Simulation summary

| compound | space group | case | theory | result |
|---|---|---|---|---|
| orthorhombic Nb8As3P5 | Cmm2 | - | rev-vdW-DF2 | density of states within about 0.4 eV of the Fermi energy 0.302 states/eV per atom |
| monoclinic V3Mo8 | C2/m | titanium substitutional on vanadium (Ti_V) (site 2 of 2), 1 of 9 replaced | r2SCAN+rVV10 | density of states within about 0.4 eV of the Fermi energy 0.548 states/eV per atom |
| monoclinic SrPdIn3Ga | Cm | - | DFT-PBEsol | density of states within about 0.4 eV of the Fermi energy 0.379 states/eV per atom; G_VRH 27.42 GPa; VRH-averaged elastic modulus E 71.35 GPa; Γ-point frequency of the computational cell's topmost phonon branch 198.5 cm-1; alloy formation enthalpy from the Cmcm parent compounds SrPdIn4 and SrPdGa4 6.752 meV atom⁻¹; VRH Poisson's ratio 0.301 |
| CrPt5 | Amm2 | Mn substituting for Cr, 1 in 6 | DFT-r2SCAN | density of states within about 0.4 eV of the Fermi energy 1.211 states/eV per atom; spin polarization near E_F -6.73 %; total spin magnetic moment of the cell 3.429 Bohr magnetons; largest local spin magnetic moment μ_spin 4.189 Bohr magnetons |